(111)-oriented L12 PtNi₃ surface, d_slab = 10.6 Å by GGA-PBE -> net magnetic moment 0.65 μB/atom
(010)-oriented TiVO₄ surface in Cmmm, d_slab = 6.6 Å by vdW-DF2 -> net magnetic moment 0.17 μB/atom
manganese bismuth in P6₃/mmc by GGA-PBEsol -> net magnetic moment 1.68 μB/atom; vs experiment: saturation moment per atom 1.98 μB (NiAs type, annealed above 200 C)
Fe₂Ni, film, in (101̄0) orientation,, ≈10-Å-thick layer, film plane {211} in the underlying cubic frame by GGA-PBE -> net magnetic moment 1.84 μB/atom
zinc(II) oxide, film, in (110) orientation,, t ≈ 9 Å, outermost Zn atoms replaced with Fe by LDA -> net magnetic moment 0.67 μB/atom
(010)-oriented tricobalt boride surface in Pnma, d_slab = 9.8 Å by r²SCAN -> net magnetic moment 1.11 μB/atom
potassium hexachloromolybdate(IV) in Fm3̄m by revPBE -> net magnetic moment 0.22 μB/atom
vanadium(III) oxide chloride in Pmmn, 2D sheet, layer count 2 by PBE+U -> net magnetic moment 0.67 μB/atom
MgFeClI₂Br, 2D sheet by GGA-PBEsol -> net magnetic moment 0.67 μB/atom
H4MnO2BrCl in Cm by revTPSS (remark: not the ground state) -> net magnetic moment 0.56 μB/atom
(001)-oriented α-iron surface, d_slab = 14.2 Å by r²SCAN -> net magnetic moment 2.71 μB/atom
Mn₂P₂As₃Cl₃ in P31m by vdW-DF-cx -> net magnetic moment 0.87 μB/atom
CoFe, film, in (010) orientation,, ~8 Å thick ({110} of the parent cubic lattice), outermost Fe replaced by Al by optB86b-vdW -> net magnetic moment 1.18 μB/atom
PrZn3Si2 in P6/mmm by PW91 (remark: doubtful: the run may have ended in a false, metastable or unconverged electronic or spin state) -> net magnetic moment 0.44 μB/atom
CoCdAs in P4/nmm by GGA-PBE -> net magnetic moment 0.25 μB/atom
NaFeO2 in R-3m, (11-20) surface, 7.1 Å film by LDA (remark: doubtful) -> net magnetic moment 0.48 μB/atom